Task: estimate the rev-vdW-DF2 result for cyclo[C(O)CHCHCHCHCH] adsorbed on Rh(100).
Answer: d(O_ads–Rh_surf), shortest 2.28 angstrom, d(C_ads–Rh_surf), shortest 2.08 angstrom, r(O–C) within the adsorbate 1.35 angstrom and largest C-C bond length inside the adsorbate 1.46 angstrom